Computed values

We ran r²SCAN on the neutral ruthenium vacancy (V(Ru)) in scandium ruthenium rhodium boride ScRuRh2B [P4/mmm, No. 123] (calculated in a cell of 30 atoms) and found that its average DOS within approximately ±0.4 eV of the Fermi level is 0.612 states/eV per atom.

We ran DFT-LDA on a nickel dopant on a copper site (Ni(Cu)) in BaCu2Ga5 intermetallic [Immm, No. 71] (1 out of 8) and found that its average DOS within approximately ±0.4 eV of the Fermi level is 0.333 states/eV per atom.

We ran GGA-PBEsol on Li substituting for Si (site 2 of 3) in Fe11Si5 [Pm-3m] (1 in 10) and found that its average DOS within approximately ±0.4 eV of the Fermi level is 0.827 states/eV per atom, its spin polarization near the Fermi level is 38.51 %, its total magnetization of the cell is 21.41 μB and its max. atomic spin moment ms is 2.455 μB.

When BaAgSn [P213] is calculated with GGA-PBEsol, the average DOS within approximately ±0.4 eV of the Fermi level is 0.572 states/eV per atom, the VRH shear modulus G is 9.70 GPa, the Young's modulus E in the Hill approximation is 27.01 GPa, the C11 is 48.57 GPa, the C12 is 38.06 GPa and the C44 is 14.62 GPa.

When a zirconium dopant on a scandium site (Zr(Sc)) in Sc2PBi [R-3m, No. 166] (1 out of 14) is calculated with r²SCAN, the average DOS within approximately ±0.4 eV of the Fermi level is 0.363 states/eV per atom.

When TiS [P63/mmc] is calculated with r2SCAN+rVV10, the average DOS within approximately ±0.4 eV of the Fermi level is 0.589 states/eV per atom.

When a sulfur dopant on an oxygen site (S(O)) (site 2 of 3) in palladium silver oxide Pd4AgO8 [C2/m, No. 12] (1 out of 16) is calculated with GGA-PBEsol, the average DOS within approximately ±0.4 eV of the Fermi level is 0.447 states/eV per atom.

When the strontium magnesium gallium arsenide Sr2MgGa2As4 [C2/m, No. 12] is calculated with GGA-PBEsol, the average DOS within approximately ±0.4 eV of the Fermi level is 0.175 states/eV per atom.

When the neutral tungsten vacancy (V(W)) in hafnium tantalum tungsten carbide Hf2Ta2WC5 [R-3m, No. 166] (calculated in a cell of 40 atoms) is calculated with v2-sregTM, the average DOS within approximately ±0.4 eV of the Fermi level is 0.259 states/eV per atom.

When RuZn3 [I4/mmm] is calculated with r²SCAN, the average DOS within approximately ±0.4 eV of the Fermi level is 0.419 states/eV per atom.

We ran N12 on neutral gold on the indium site (Au(In)) in PdAu3Cu2In3 intermetallic [P-62m, No. 189] (calculated in a cell of 27 atoms) and found that its average DOS within approximately ±0.4 eV of the Fermi level is 0.339 states/eV per atom.

When the strontium titanium ruthenium oxide Sr2TiRuO6 [P4/mmm, No. 123] is calculated with GGA-PBEsol, the average DOS within approximately ±0.4 eV of the Fermi level is 0.357 states/eV per atom.

We ran MS-PBEl on MnRu5 intermetallic [Amm2, No. 38] and found that its average DOS within approximately ±0.4 eV of the Fermi level is 0.865 states/eV per atom.

When the platinum tin antimonide Pt2SnSb3 [Pm, No. 6] is calculated with optB88-vdW, the average DOS within approximately ±0.4 eV of the Fermi level is 0.274 states/eV per atom.

We ran MS1 on a neutral Sc vacancy in MgScNi4 [F-43m] (24-atom cell) and found that its average DOS within approximately ±0.4 eV of the Fermi level is 0.908 states/eV per atom.

When Ni4CoAu2In3 intermetallic [Pm, No. 6] is calculated with HSE, the average DOS within approximately ±0.4 eV of the Fermi level is 0.393 states/eV per atom, the spin polarization near the Fermi level is -6.42 %, the max. atomic spin moment ms is 2.046 μB and the Ni4Au3In3–Ni4Co3In3 mixing energy (P2/m endmembers as reference) is 27.47 meV/atom.